Calculated properties

crystal	symmetry	system	method	result
IrPt4Pd3	C2/m	neutral Pd vacancy (next to 4 Pd and 8 Pt), 32-atom cell, from the pure elements	DFT (PBEsol)	formation energy 1.3 eV
Co2CuAs2O8	No. 2	-	r2SCAN meta-GGA	a 5.045 Å; b lattice parameter 5.314 Å; unit cell dimension c 6.651 Å
HfMgSb	No. 129	-	DFT-LDA	electronic DOS in a window of about ±0.2 eV centered on the Fermi energy 0.280 states/eV per atom
cubic potassium bismuthide	-	neutral Bi-site vacancy (VBi), 32-atom supercell, K-rich conditions	PET-OMat-S (machine-learned potential)	formation energy 0.9 eV